Computed values

* weberite-type Na<sub>2</sub>NiCrF<sub>7</sub>, -1.5% equibiaxial strain in (001), other strain components zero: DFT-PBEsol mean electron mass 2.44 m_e
* CuCd<sub>2</sub>ScTe<sub>4</sub> (Aem2, orthorhombic): DFT-HSE06 density 5.299 g/cm³, mean distance to the nearest neighbour 2.687 Å, lattice constant a 9.045 Å, lattice constant b 9.126 Å, lattice constant c 12.81 Å
* CaSrPBr (R3m, rhombohedral): DFT-r2SCAN energy of formation -1.85 eV/atom
* CaAu<sub>4</sub>Bi<sub>4</sub> (I4/m, tetragonal): DFT (LDA) computed band gap 0.00 eV
* Cd<sub>5</sub>Al<sub>2</sub> (I4/mmm, tetragonal), at a pressure of 2.5 GPa: DFT-r2SCAN reflectance at 589 nm 76.18 %, refractive index at 589 nm 3.088, extinction coefficient at 589 nm 5.928, refractive index at 193 nm 0.203, extinction coefficient at 193 nm 1.793
* CsRbV2F8 (P4/nmm): PBE+U net moment 0.00 μB/atom
* GeSn<sub>8</sub>C (Cm, monoclinic): DFT-PBEsol computed band gap 0.00 eV
* silicon carbide (P3m1, trigonal): DFT (LDA) mean electron mass 0.34 m_e; vs measured: SiC (phase not stated): electron mass 0.6 m_e